intermetallic Nb4Pd (space group No. 12) by GGA-PBEsol (remark: without LO-TO splitting) → highest optical phonon frequency at Γ 222 cm⁻¹
lithium niobite (LiNbO2), uniaxially strained by -3% along [11-20], zero transverse strain by r²SCAN (remark: without LO-TO splitting) → highest optical phonon frequency at Γ 737 cm⁻¹